Calculations on Sc4PdPt2 in #166 with r2SCAN yield a colour CIELAB (L*) of 71, a colour CIELAB (a*) of 2, a colour CIELAB (b*) of 12 and a colour CIELAB (C*) of 12.